In$_3$Ca$_4$Ge (space group Pmm2) by r²SCAN -> ⟨ε$_2$^inter⟩ (800–2500 nm) 12
AuTa$_{14}$S$_2$ (space group R$\bar{3}$) by r²SCAN -> elastic stiffness constant C$_{11}$ 323 GPa, elastic stiffness constant C$_{12}$ 140 GPa, elastic stiffness constant C$_{13}$ 165 GPa, elastic stiffness constant C$_{33}$ 350 GPa, elastic stiffness constant C$_{44}$ 111 GPa, elastic stiffness constant C$_{14}$ 8.7 GPa
Al$_5$CrSc (space group P4/mmm) by r²SCAN -> ρλ product along the least favorable axis 54.5 ×10⁻¹⁶ Ω m²
Ta$_2$K$_2$O$_3$F$_6$ (space group Pnma) by r²SCAN -> mean Bader effective charge Q$_B$ of K 0.92 e, mean Bader effective charge Q$_B$ of Ta 3.16 e, mean Bader effective charge Q$_B$ of O -1.22 e, mean Bader effective charge Q$_B$ of F -0.75 e
LaAs5 (space group P21/m) by r²SCAN -> Pugh's ratio B/G 1.83, longitudinal wave velocity 3.91 km s⁻¹, S-wave velocity V$_S$ 2.20 km s⁻¹, Debye sound velocity v$_D$ 2.45 km s⁻¹, characteristic Debye temperature Θ 251 K, minimum lattice contribution to the thermal conductivity 0.55 W m-1 K-1
PdIrLa$_2$Si$_4$ (space group Amm2) by r²SCAN -> rigidity modulus 56.1 GPa, modulus of elasticity in tension 146 GPa, Poisson ratio 0.30, crystallographic density D$_x$ 7.30 g/cc, modulus of hydrostatic compression 120 GPa, universal anisotropy index A^U 0.13
Al$_2$PdHf$_2$ (space group P4/mbm) by r²SCAN -> CIE 1976 lightness 77, a* 0.00, b* value -1, CIE 1976 a,b chroma 1
Al$_3$Pu (space group R$\bar{3}$m) by r²SCAN -> ρλ product along the least favorable axis 50.1 ×10⁻¹⁶ Ω m²
Ga$_5$AgSr$_2$ (space group Cmcm) by r²SCAN -> mean atomic volume 22 A^3/atom
rubidium beryllium fluoroborate (space group R32) by r²SCAN -> principal EFG component V$_{zz}$ at the O site 6.01 ×10²¹ V/m², asymmetry parameter of the electric field gradient at O 0.60, size of the O NMR quadrupolar coupling C$_Q$ 3.72 MHz, highest nuclear quadrupole resonance frequency of oxygen 1.05 MHz, principal EFG component V$_{zz}$ at the F site 5.35 ×10²¹ V/m², asymmetry parameter of the electric field gradient at F 0.00
chromium(VI) oxide (space group Pmc2$_1$) by r²SCAN+rVV10 -> ΔE$_{hull}$ 90 meV/atom, cohesion energy 4.68 eV atom⁻¹, crystallographic density D$_x$ 3.09 g/cc [experiment: CrO3 (orthorhombic, Ama2): density 2.81 g/cm³; CrO3 (rhombic, Ama2): cohesive energy 4.4911 eV per atom (0 K)]
Cr$_2$PdNa$_2$O$_8$ (space group P$\bar{1}$) by r²SCAN shifted to the HSE06 gap -> calculated absorption onset relative to the band gap 0.26 eV, threshold energy for direct absorption of 10 per micrometer 3.31 eV, direct optical absorption coefficient α at λ = 589 nm 0.00 per μm, η$_{max}$ of an ideal 0.5 μm thick solar cell (direct transitions only) 8.4 %